Calculated properties

RuRhNi2 [I-4m2], (100) surface, 7.2 Å film | GGA-PBEsol | density of electronic states g(E) within roughly 0.2 eV on either side of the Fermi level: 1.764 states/eV per atom
Ag1 Fe2 Pd6, (001)-oriented film, ~8 Å thick, indexed on the ordered crystal's axes | MS0 | density of electronic states g(E) within roughly 0.2 eV on either side of the Fermi level: 0.635 states/eV per atom | spin polarization P close to the Fermi level: -51.52 % | maximum spin magnetic moment on a single atom: 3.493 μB
V3Ga2 [P4/mbm], (100) surface, 13.0 Å film | BEEF-vdW | density of electronic states g(E) within roughly 0.2 eV on either side of the Fermi level: 0.880 states/eV per atom
Si2 Ti2 W1, (101)-oriented film, ~11 Å thick, indexed on the ordered crystal's axes | LDA | density of electronic states g(E) within roughly 0.2 eV on either side of the Fermi level: 0.571 states/eV per atom
RuIr4Co3 [P4/mmm] | GGA-PBEsol | density of electronic states g(E) within roughly 0.2 eV on either side of the Fermi level: 1.180 states/eV per atom | spin polarization P close to the Fermi level: -4.20 % | isotropic shear modulus μ (Hill approximation): 200.4 GPa | E_Hill: 496.9 GPa | second-order elastic constant C11: 616.8 GPa | second-order elastic constant C12: 123.8 GPa
Al1 Pt5 [C2/m, no. 12] | r²SCAN | density of electronic states g(E) within roughly 0.2 eV on either side of the Fermi level: 0.769 states/eV per atom
Ag5 In1 Sr1, (100)-oriented film, approx. thickness 7 Å, Li instead of the outermost Ag | r²SCAN | density of electronic states g(E) within roughly 0.2 eV on either side of the Fermi level: 0.432 states/eV per atom
Ni1 Ta1 [P4/nmm, no. 129] | r²SCAN | density of electronic states g(E) within roughly 0.2 eV on either side of the Fermi level: 0.503 states/eV per atom | average v_F: 4.559 10⁵ m/s
Al2 Mg1 Pt4 Y1 [R3̄m, no. 166] | r²SCAN | density of electronic states g(E) within roughly 0.2 eV on either side of the Fermi level: 0.400 states/eV per atom
Pt1 S4 V1 [C2/m, no. 12], 2D sheet, layer number N = 1 | GGA-PBEsol | density of electronic states g(E) within roughly 0.2 eV on either side of the Fermi level: 0.269 states/eV per atom | spin polarization P close to the Fermi level: 75.70 % | maximum spin magnetic moment on a single atom: 1.192 μB
(112̄0)-oriented C1 N1 Nb1 Ta1 surface [P3m1, no. 156], 8.9 Å thick | r²SCAN (remark: doubtful: the average over energy may be far from the value at the Fermi level itself, and can even change the other way) | density of electronic states g(E) within roughly 0.2 eV on either side of the Fermi level: 0.507 states/eV per atom
CrNbCN [R3m], (11-20) surface, 4.6 Å film | GGA-PBEsol | density of electronic states g(E) within roughly 0.2 eV on either side of the Fermi level: 0.721 states/eV per atom | spin polarization P close to the Fermi level: 3.18 % | maximum spin magnetic moment on a single atom: 0.352 μB
La6SbTe3S2 [C2/m], (010) surface, 6.5 Å film | r²SCAN | density of electronic states g(E) within roughly 0.2 eV on either side of the Fermi level: 0.528 states/eV per atom
(100)-oriented ordered Ta₀.₁₂₅Nb₀.₈₇₅ surface [I4/mmm, no. 139], 11.6 Å thick | r2SCAN+SOC | density of electronic states g(E) within roughly 0.2 eV on either side of the Fermi level: 1.385 states/eV per atom
Ni3 Ti5 [P4/mmm, no. 123] | GGA-PBEsol | density of electronic states g(E) within roughly 0.2 eV on either side of the Fermi level: 1.090 states/eV per atom | isotropic shear modulus μ (Hill approximation): 48.28 GPa | E_Hill: 131.2 GPa | second-order elastic constant C11: 219.0 GPa | second-order elastic constant C12: 104.7 GPa | second-order elastic constant C13: 142.9 GPa
Ti4Nb3 [I4/mmm], (110) surface, 11.5 Å film | r²SCAN | density of electronic states g(E) within roughly 0.2 eV on either side of the Fermi level: 1.521 states/eV per atom
As2 Ca1 Y2 [P4/mbm, no. 127] | WC | density of electronic states g(E) within roughly 0.2 eV on either side of the Fermi level: 0.307 states/eV per atom
(100)-oriented Co3 Ru2 surface [C2/m, no. 12], 3.6 Å thick | HSE | density of electronic states g(E) within roughly 0.2 eV on either side of the Fermi level: 0.325 states/eV per atom | spin polarization P close to the Fermi level: -23.36 % | maximum spin magnetic moment on a single atom: 2.253 μB
Sb1 Sn1 Te3 [P2₁/m, no. 11] | r2SCAN+rVV10 | density of electronic states g(E) within roughly 0.2 eV on either side of the Fermi level: 0.445 states/eV per atom
LaCuGe2 [Cmcm], (001) surface, 6.3 Å film | GGA-PBEsol | density of electronic states g(E) within roughly 0.2 eV on either side of the Fermi level: 0.695 states/eV per atom
(110)-oriented Co1 Rh8 surface [I4/mmm, no. 139], 11.3 Å thick | HSE (remark: not the ground state) | density of electronic states g(E) within roughly 0.2 eV on either side of the Fermi level: 0.648 states/eV per atom | spin polarization P close to the Fermi level: -43.95 % | maximum spin magnetic moment on a single atom: 2.364 μB
In1 Pd1 Ti1, (101̄0)-oriented film, approx. thickness 8 Å, Ga instead of the outermost In | LDA | density of electronic states g(E) within roughly 0.2 eV on either side of the Fermi level: 0.981 states/eV per atom
(010)-oriented Sn1 Te4 Y4 surface [C2/m, no. 12], 6.4 Å thick | GGA-PBEsol | density of electronic states g(E) within roughly 0.2 eV on either side of the Fermi level: 0.673 states/eV per atom
(110)-oriented Ga1 Hf2 Nb1 surface [P4/mmm, no. 123], 4.9 Å thick | r²SCAN | density of electronic states g(E) within roughly 0.2 eV on either side of the Fermi level: 1.120 states/eV per atom
Cu8Al3 [C2/m], (100) surface, 11.9 Å film | LDA | density of electronic states g(E) within roughly 0.2 eV on either side of the Fermi level: 0.370 states/eV per atom
(100)-oriented Cu1 P2 Zr1 surface [P4/nmm, no. 129], 3.6 Å thick | GGA-PBEsol (remark: doubtful) | density of electronic states g(E) within roughly 0.2 eV on either side of the Fermi level: 0.559 states/eV per atom
(110)-oriented Al1 Mo1 Ta1 Ti1 surface [P4mm, no. 99], 11.5 Å thick | GGA-PBEsol | density of electronic states g(E) within roughly 0.2 eV on either side of the Fermi level: 0.774 states/eV per atom
(010)-oriented Ir2 Ta1 surface [Cmmm, no. 65], 12.0 Å thick | r²SCAN | density of electronic states g(E) within roughly 0.2 eV on either side of the Fermi level: 0.595 states/eV per atom
(001)-oriented Al5 Se8 surface [F4̄3m, no. 216], 15.6 Å thick | HSE | density of electronic states g(E) within roughly 0.2 eV on either side of the Fermi level: 0.257 states/eV per atom
(111)-oriented C1 La6 Sb2 surface [Fm3̄m, no. 225], 11.5 Å thick | r²SCAN | density of electronic states g(E) within roughly 0.2 eV on either side of the Fermi level: 1.155 states/eV per atom
Au4 La1 Y1, (101)-oriented film, approx. thickness 10 Å, Cu instead of the outermost Au | r²SCAN | density of electronic states g(E) within roughly 0.2 eV on either side of the Fermi level: 0.625 states/eV per atom
(100)-oriented As2 Ca1 Cu2 surface [P4/nmm, no. 129], 8.2 Å thick | LDA | density of electronic states g(E) within roughly 0.2 eV on either side of the Fermi level: 0.518 states/eV per atom